Calculated properties

HSE06+D3 predicts that HfZrS$_{3}$Se (space group Pm) (-2% strain applied along the [001] axis) has a theoretical E$_{g}$^dir of 1.670 eV, a ΔE vs. the undeformed cell of 3.971 meV per atom and a σ (uniaxial, tension positive) of -2.614 GPa.

DSH predicts that In$_{3}$GaP$_{3}$As (space group Cm) (+2.4% biaxial strain parallel to (001)) has a theoretical E$_{g}$^dir of 0.924 eV.